Calculations on CoGe2 (space group P42/mnm) (+1% biaxial strain in the (001) plane) with HSEsol+SOC yield a theoretical band gap of 0.0 eV. As measured, unstrained CoGe2 (phase not stated) has a band gap of 0 eV (metallic, no gap).

Calculations on pre-perovskite PbTiO3 (space group I4/m) (at 15 GPa) with HSE06 yield a theoretical band gap of 2.8 eV.

With r2SCAN, we obtain for triclinic Cd₅S₂Se₂Te (space group P1, triclinic) (remark: doubtful: the gap is so narrow that the bands may be inverted) a mean electron mass of 0.35 electron masses.

Calculations on hexagonal HfPdAs (space group P6̄2m, hexagonal) with PBEsol yield a volume of 17 Å³ per atom.